First-principles data

formula; system; functional; remark; log10 of the rate of passage through the TS in s⁻¹ per free site from the gas-phase reactant at 1 Torr and 250 °C; log10 of the rate of passage through the TS in s⁻¹ per free site from the gas-phase reactant at 1 Torr and 600 °C
(101) α-cristobalite SiO₂ bearing 4.9 NH₂ groups per nm²; etch step (*O)3Si(NH2) + HCl(g) → (*O)2SiCl(NH2) + *OH (HCl breaking the Si-O back bond), simulation cell of 1.63 nm²; transition-state theory on HSE06-D3(BJ)//r²SCAN+rVV10; "r2SCAN+rVV10 missed its lab check on barriers; a higher saddle may lie on the way; the surface is metastable, as it has a lower form"; -10.0; -5.2